crystal, functional, minimum adatom–Se distance at the TS of the lowest-barrier hop [Å], "saddle-point height over the outermost atom of the clean surface, lowest-energy hopping path [Å]", Bader charge in the transition state (TS) of the easiest hop [e], absolute Hirshfeld spin moment of the adatom at the saddle point of the easiest hop [μB]
isolated W atom on a single WSe2 layer, r2SCAN+rVV10, 2.72, 2.16, 0.29, 4.98